* layered hexagonal GaN co-doped with 25 cat% Zn and 12.5 cat% Nb, held flat, zero external stress, random alloy modelled by one Ga<sub>30</sub>Zn<sub>12</sub>Nb<sub>6</sub>N<sub>48</sub> SQS: LDA (remark: not checked against measurements) energy difference from the wurtzite phase, E − E<sub>wurtzite</sub> 266.4 meV per formula unit